3C-SiC (F-43m), Er on C's site, charge +3, Er relaxed off the site, like an interstitial beside a vacancy, no free-carrier scattering; PBEsol (partly with r²SCAN force constants) + T-matrix and Boltzmann transport (remark: the same calculation in r2SCAN missed its lab check on dopants that give free carriers; the defect's scattering is probably a little low; may not be converged in the phonon mesh; rough, as it's largely extrapolated to long waves; from a small supercell, whose images affect the defect strongly); lattice thermal conductivity at 300 K for a defect concentration of 1 × 10²¹ cm⁻³ 28.7 W/m·K